{"formula": "silylation channel of the gas-phase CoCl₂ + SiH₄ reaction leading to Co(SiH₃)Cl + HCl", "xc": "ωB97X-D3(BJ)", "length of the newly formed Co–Si bond in the first product [Å]": 2.40, "Mayer's bond order for the new cobalt-silicon bond in the first-listed product": 0.96, "Hirshfeld charge of Co in the first product [e]": 0.44, "H-Cl distance (new bond, second product) [Å]": 1.28, "Mayer's bond order for the new hydrogen-chlorine bond in the second-listed product": 0.99}
{"formula": "gaseous Co(SiH3)⁻", "case": "quartet, anion of: (silyl)cobalt", "xc": "ωB97X-D3(BJ)", "remark": "a ground state's spin is unsure", "cobalt–silicon distance [Å]": 2.496}
{"formula": "gaseous Co(SiH3)(CO)2⁺", "case": "doublet, rearranged, cation of: dicarbonyl(silyl)cobalt", "xc": "ωB97X-D3(BJ)", "cobalt–silicon distance [Å]": 2.162, "d_min(Co–C) [Å]": 1.847}